Computed values

Within r²SCAN, the (001) surface of SrVO2(PO4) [P21/c] (ending in O over Sr, from the bulk band edges) is found to have an ionization energy of 7.61 eV.

The (0001) face of Ga1 Ge1 Sr1 [P6$_{3}$/mmc] (Ge termination above Ga) was studied in r²SCAN, where its work function equals 4.83 eV.

Within r²SCAN, the (100) face of B2 NiIn (a half-occupied layer of Ni termination above In) is found to have an outer atoms move out from slab middle (Ni) of -0.42 Å.

Within HSE, the (111) face of cubic HfO$_{2}$ [Fm-3m] (O termination above Hf, from the bulk band edges) is found to have an electron affinity of 2.38 eV. Experiment gives HfO2 (phase not stated) an electron affinity of 2.7 eV.

Within r²SCAN, the (111) surface of MnGe [P213] (ending in Ge over 3 Mn and, on the other side, ending in Mn over 3 Ge) is found to have a mean surface energy of 1.15 J/m² and a mean tensile surface stress averaged over directions of 0.6 N/m.

Interstitial H in Mg3(BO3)F3 [P63/m] (in the growth that favours it most) was studied in r2SCAN with HSE06 band edges, where its formation energy with Fermi level at valence band top (charge +1) equals -1.61 eV and its formation energy with Fermi level at valence band top (charge -1) equals 6.72 eV.

Within DD-RSH-CAM, an O vacancy (VO) in CaFe2O4-type SrIn$_{2}$O$_{4}$ (site 4c at 0.48 0.25 0.28) (remark: further charges may be stable) is found to have an emission width at 300 K (hole capture at charge +1) of 0.58 eV.

Within r²SCAN, the (0001) face of Al3 Ni1 Zr2 [R-3m] (3 Al termination above Zr and, on the other side, Zr termination above Ni) is found to have a mean surface energy of 2.06 J/m² and a mean tensile surface stress averaged over directions of 1.0 N/m.

Within r²SCAN, a dilute O solute on C's site in Ti2C [Fd-3m] (remark: with a chemical potential of -2.26 eV for the replaced atom) is found to have a heat of solution from its element of -5.82 eV.

Within r2SCAN with HSE06 band edges, a substitutional Zr impurity at the Lu site (Zr$_{\mathrm{Lu}}$) in scheelite-type LuVO$_{4}$ [I4$_{1}$/a] (in the growth that favours it most) (remark: further charges may be stable) is found to have a formation energy with Fermi level in mid gap of -0.75 eV.

The Be-B pair (BeC–BC) in diamond (C) was studied in r²SCAN, where its transition level above valence band (0/-1) equals 0.42 eV and its transition level above valence band (-1/-2) equals 2.87 eV.

Within r²SCAN, the Zn-Sn pair (ZnGa–SnIn) in Ga1 In1 O4 Zn1 [P2/m] (an ordered alloy) is found to have a transition level above valence band (+1/0) of -0.05 eV.

The Si-Ga pair (SiAs–GaAs) in zinc blende GaAs was studied in HSE, where its binding energy (positive if they attract) (Ga_As(+1) + Si_As(-1) + h⁺ → Ga_As–Si_As(+1)) equals 0.49 eV, its binding energy (positive if they attract) (Ga_As(+1) + Si_As(-1) → Ga_As–Si_As(0)) equals 0.41 eV, its binding energy (positive if they attract) (Ga_As(0) + Si_As(-1) → Ga_As–Si_As(-1)) equals 0.29 eV, its binding energy (positive if they attract) (Ga_As(-1) + Si_As(-1) → Ga_As–Si_As(-2)) equals -0.12 eV and its binding energy (positive if they attract) (Ga_As(-2) + Si_As(-1) → Ga_As–Si_As(-3)) equals -0.55 eV.

Li on Hg's site in HgRh2Se4 [Fd-3m] (in the growth that favours it most) was studied in r2SCAN with HSE06 band edges (remark: further charges may be stable), where its formation energy with Fermi level at valence band top (charge -1) equals 0.73 eV.

Within r2SCAN with HSE06 band edges, a substitutional Mn impurity at the Ga site (MnGa) in Ga2 S1 Si1 [I-42d] is found to have a unpaired electrons (charge 0) of 4 and a unpaired electrons (charge -1) of 5.

Within r²SCAN, a neutral Li vacancy (VLi) in tetragonal LiInO$_{2}$ (Li-rich) is found to have a unrelaxed formation energy of 5.38 eV.

Na at an interstitial site (Na$_{\mathrm{i}}$) in 4H-SiC was studied in HSE, where its transition level below conduction band (+1/0) equals 0.05 eV.

The (0001) face of Os2 Zr1 [P6$_{3}$/mmc] (a half-occupied layer of Os termination above Zr) was studied in r²SCAN, where its work function equals 3.28 eV.

Within HSE, the (100) face of Br1 H1 K2 O1 [P2$_{1}$/m] (H termination above Br, from the bulk band edges) is found to have an ionization energy of 6.26 eV.

The (100) surface of Heusler Rh2MnGe [Fm-3m] (ending in MnGe over 2 Rh) was studied in r²SCAN, where its work function equals 3.86 eV.

Within r2SCAN+rVV10, the (110) face of Cs3 In1 P2 [P-1] (Cs termination above Cs and 2 Cs, from the bulk band edges) is found to have an ionization energy of 1.84 eV.

Within r²SCAN, a neutral Ta vacancy (VTa) in Gd1 O9 Ta3 [C2/m] (site 8j at 0.03 0.25 0.26, Ta-rich) is found to have a unrelaxed formation energy of 19.52 eV and a change of net moment of 3 μB.

Within HSE, the Ti-Ga pair (TiMg–GaMg) in rock salt MgO is found to have a net spin moment (charge +3) of 0 μB, a net spin moment (charge +2) of 1 μB, a net spin moment (charge +1) of 2 μB and a net spin moment (charge -1) of 2 μB.

Within r²SCAN, a random solid solution of Cd$_{0.9}$Mg$_{0.1}$CN$_{2}$ [R-3m] is found to have a mixing energy of 2.4 meV/atom, an interaction parameter of 0.108 eV per shared site, a density of 4.60 g/cm³ and a volume above Vegard's law of 0.0 %.